First-principles data

an O vacancy with added NH near the interface of amorphous ZrO2 on amorphous Al2O3, 0.1 Å into the amorphous Al2O3 from interface 1 by r²SCAN (remark: one site in one model; not checked against measurements) → binding energy (positive if bound) relative to a free NH radical, charge +1 before and after 4.54 eV, binding energy (positive if bound) relative to a free NH radical, charge 0 before and after 7.01 eV, energy gained on binding a free NH radical with the Fermi level at the bottom of the amorphous ZrO₂ conduction band 7.01 eV